First-principles data

Formula  Space group  System  Method  Result
ordered AlP0.8As0.2  No. 8  (010) slab, 3.9 Å thick  GGA-PBEsol  E_vac − E_CBM 3.8 eV
VPt2Se4Te2  No. 12  I atom occupying a Te lattice site, substituted fraction x = 1/6  r2SCAN meta-GGA  electronic DOS in a window of about ±0.4 eV centered on the Fermi energy 0.369 states/eV per atom; spin polarisation of the electronic states near the Fermi level 40.39 %; net spin magnetization integrated over the cell 5.461 Bohr magnetons; maximum atom-resolved spin moment 1.886 Bohr magnetons